Calculated properties

crystal; functional; energy change from the start [eV]
Si: the Si(001) surface with 1 C and 2 O added, structure 3de8dd; PBEsol; -1.89
HfO2: monoclinic HfO2 with 1 Ti added, and 1 Hf and 1 O removed, structure 2f652e; PBEsol; -0.37